Task: estimate the GGA-PBEsol result for Al$_5$CuCo$_4$ (P4/mmm, tetragonal).
Answer: elastic stiffness constant C$_{33}$ 255.3 GPa, elastic stiffness constant C$_{44}$ 139.8 GPa, VRH Poisson's ratio 0.244, polycrystalline longitudinal sound velocity 7.204 km s⁻¹, v$_t$ (polycrystal) 4.190 km s⁻¹ and θ$_D$^el 612.1 K

Q: What does GW (G0W0 from r2SCAN) give for SbS$_2$ (C2/m, monoclinic) ((001)-plane biaxial strain: +3%)?
A: The computed E$_g$^dir is 1.635 eV.

Q: What does MACE-MPA-0 (machine-learned potential) give for CdBa$_2$O$_3$ (Pnma, orthorhombic)?
A: The lowest Γ-point phonon frequency excluding acoustic modes (imaginary reported as negative) is 43.71 cm-1.

Task: estimate the MACE-MPA-0 (machine-learned potential) result for PbNb$_5$ (Cmmm, orthorhombic).
Answer: volume per atom 19.1 Å3/atom

Q: What does r²SCAN give for NiTe (I4/m, tetragonal)?
A: The density of states N(E) averaged over approximately E$_F$ ± 0.2 eV is 0.644 states/eV per atom, the isotropic shear modulus μ (Hill approximation) is 26.87 GPa, the E$_{Hill}$ is 72.66 GPa, the elastic stiffness constant C$_{11}$ is 94.33 GPa, the elastic stiffness constant C$_{12}$ is 69.43 GPa and the elastic stiffness constant C$_{13}$ is 63.41 GPa.

Task: estimate the r²SCAN result for PtNiSi$_2$ (Pmc2$_1$, orthorhombic) (constrained to the IrPtSi$_2$ lattice).
Answer: density of states N(E) averaged over approximately E$_F$ ± 0.2 eV 0.271 states/eV per atom, isotropic shear modulus μ (Hill approximation) 70.17 GPa, E$_{Hill}$ 175.5 GPa, VRH Poisson's ratio 0.251, polycrystalline longitudinal sound velocity 4.898 km s⁻¹ and v$_t$ (polycrystal) 2.825 km s⁻¹

Task: estimate the TPSS result for FeB (Cmcm, orthorhombic) (uniaxial [010] strain of +1%).
Answer: net magnetization 0.74 μB per atom
In the lab, unstrained FeB (FeB type, Pnma) shows a saturation moment per atom of 0.56 μB (bulk magnetic measurements).

Q: What does r²SCAN give for CaBaPBr (R$\bar{3}$m, rhombohedral)?
A: The ΔH$_f$ is -1.81 eV/atom.

Task: estimate the GGA-PBEsol result for ZrPt2Ni (I4/mmm).
Answer: calculated density 14.89 g/cm^3, mean distance to the closest neighbouring atom 2.756 Å, lattice constant a 3.898 Å, unit-cell edge length c 7.928 Å and mean Zr-site bond distance (CN = 12) 2.772 Å

Task: estimate the HSEsol+SOC result for C$_8$H$_8$I$_4$ (P2$_1$/c, monoclinic) (constrained to the C$_8$H$_8$Br$_4$ lattice).
Answer: computed E$_g$^dir 3.393 eV and hole effective mass (harmonic mean over directions) 1.044 m_0

Task: estimate the MACE-MPA-0 (machine-learned potential) result for IrCo$_2$ (I4/mcm, tetragonal).
Answer: lowest Γ-point phonon frequency excluding acoustic modes (imaginary reported as negative) -77.70 cm-1

Task: estimate the HSE result for WNi4Al (F-43m) (on the lattice of WMn4Al) (remark: doubtful).
Answer: maximum site-projected spin moment 1.948 μB

Task: estimate the r²SCAN result for Sn$_4$Pt (Ccce, orthorhombic) (uniaxial [100] strain of -0.5%).
Answer: calculated density 9.327 g/cm^3, mean distance to the closest neighbouring atom 2.797 Å, smallest first-neighbour distance of platinum 2.797 Å, first-shell Pt bond distance (max.) 2.814 Å and average transverse strain 0.125 %

Q: What does r²SCAN give for MgFePdPt (Pmmm)?
A: The lattice constant a is 3.557 Å, the lattice parameter b is 5.812 Å, the unit-cell edge length c is 11.40 Å, the calculated density is 10.76 g/cm^3 and the mean distance to the closest neighbouring atom is 2.674 Å.

Task: estimate the PET-OMat-S (machine-learned potential) result for Ni$_2$Pt$_4$CoMnFe$_4$ (P4mm, tetragonal).
Answer: ΔH$_f$ -0.14 eV/atom

Task: estimate the HSE result for CuFeSr$_2$P$_2$ (P$\bar{6}$m2, hexagonal) (remark: not the ground state).
Answer: net magnetization 0.54 μB per atom